r²SCAN+U shifted to the HSE06 gap predicts that CuTi3Sn2(PO4)6 (#1) has a direct absorption edge (α = 1 μm⁻¹) of 3.64 eV, a calculated energy difference ΔE (absorption onset minus band gap) of 0.01 eV, a direct absorption edge (α = 10 μm⁻¹) of 5.21 eV, a direct optical absorption coefficient α at λ = 589 nm of 0.00 per μm and an ideal PCE at 0.5 μm absorber thickness (direct transitions only) of 0.3 %.
r²SCAN gives LaAu3Zn4 (#123) an absorption cross section per unit volume of a small sphere in water from 400 to 700 nm of 21 μm²/μm³ and an absorption cross section per unit volume of a small sphere in water from 700 to 1350 nm of 2.8 μm²/μm³.
r²SCAN predicts that RhPt12Sb3 (#123) has a magnetic moment of 0.08 μB/atom.
r²SCAN gives V5Ir (#65) an interband part of Im ε(ω) at a photon energy of 0.5 eV of 73, an interband part of Im ε(ω) at a photon energy of 0.75 eV of 50, an interband part of Im ε(ω) at a photon energy of 1 eV of 43, an interband part of Im ε(ω) at a photon energy of 1.25 eV of 42, an interband part of Im ε(ω) at a photon energy of 1.5 eV of 42 and an interband part of Im ε(ω) at a photon energy of 2 eV of 30.
r²SCAN+U predicts that RaNiO2 (#63) has an enthalpy of formation of -1.92 eV atom⁻¹.
r²SCAN+rVV10 predicts that Ba2Se3 (#109) has an energy spacing of the two uppermost valence bands of 0.27 eV.
r²SCAN predicts that Ce4AmO10 (#139) has a NN Am–O separation of 2.34 Å and a NN Ce–O separation of 2.35 Å.
r²SCAN gives Tb3Au5Zn (#63) an average Bader charge of Tb of 1.69 e, an average Bader charge of Au of -1.07 e and an average Bader charge of Zn of 0.27 e.
HSE06 gives C10H16B2N2O2 (#15) a calculated smallest direct gap of 4.51 eV and a calculated E_g^SOC of 4.49 eV.
r²SCAN predicts that RhPd2Al2 (#65) has an electronic density of states at the Fermi level N(E_F) of 0.17 per eV per atom.
r²SCAN+rVV10 predicts that Y2Ag2Te3S (Cm) has a pressure coefficient of the band gap dE_g/dP of -20.7 meV/GPa, a calculated hydrostatic deformation potential of the gap (dE_g/dlnV) of 1.10 eV, a calculated a_V (lowest direct gap) of 1.10 eV and a bulk modulus of 53.2 GPa.
r²SCAN+rVV10 predicts that Rb6Au3IBr2 (#12) has a NN Rb–Au separation of 3.39 Å, a NN Rb–Br separation of 3.42 Å and a NN Rb–I separation of 3.55 Å.
r²SCAN+rVV10 gives TlCaAcCl6 (#163) a V/N of 33.5 Å³/atom.
r²SCAN shifted to the HSE06 gap gives La2CdO4 (#12) a long-wavelength limit of the optical refractive index n_∞ of 1.98, an optical dielectric constant of 3.91, an index of refraction at 589 nm of 2.02, a birefringence in the long-wavelength limit of 0.055, a Δn(589 nm) of 0.061 and a reciprocal dispersive power of 30.
r²SCAN predicts that In8GaBi2 (#71) has a ħω_p (intraband, unscreened) of 5.57 eV, a minimum unscreened plasma energy over polarizations of 5.33 eV, a lowest-energy plasmon of 11.55 eV, a plasmonic FOM (−Re ε/Im ε) at 633 nm of 1.5, a solar-weighted absorptance of an optically thick sample of 18 % and a luminous transmittance of a 10 nm thick film of 14 %.
r²SCAN gives Rh2HfAl (#123) a V_zz at the Al nucleus of -1.00 ×10²¹ V/m², a η_Q(Al) of 0.00, an unsigned quadrupole coupling constant (QCC) of Al of 3.53 MHz and a highest nuclear quadrupole resonance frequency of aluminum of 1.06 MHz.
r²SCAN gives La3Y13O24 (#1) a NN Y–O separation of 2.24 Å and a NN La–O separation of 2.34 Å.
HSE06 predicts that (NH4)2Si(NH3)S3·2NH3 (#2) has a calculated band gap of 4.69 eV.
r²SCAN with spin–orbit coupling predicts that C9H14ClNO4 (P-1) has a spin splitting of the valence band of 0.00 meV, a valence-band spin-splitting coefficient α of 0.00 eV Å, a spin-splitting energy ΔE (CB) of 0.00 meV and a conduction-band spin-splitting coefficient α of 0.00 eV Å.
r²SCAN+U shifted to the HSE06 gap predicts that CaUTaO6 (#163) has a n_o(589 nm) of 2.12 and a refractive index n in the crystallographic c direction at λ = 589 nm of 1.89.
r²SCAN with spin–orbit coupling predicts that K2TlAs (#11) has a spin splitting of the valence band of 0.00 meV, a valence-band spin-splitting coefficient α of 0.00 eV Å, a spin-splitting energy ΔE (CB) of 0.00 meV and a conduction-band spin-splitting coefficient α of 0.00 eV Å.
r²SCAN+rVV10 gives C18H14O (#4) a V/N of 9.9 Å³/atom.
r²SCAN+rVV10 gives AuAsSe (P21/c) a hole DOS effective mass of 1.1 m_e, a valence-band effective DOS at room temperature of 2.9e+19 cm⁻³ and an energy spacing of the two uppermost valence bands of 0.05 eV.
r²SCAN predicts that UPdGe (#62) has an enthalpy of formation of -0.66 eV atom⁻¹.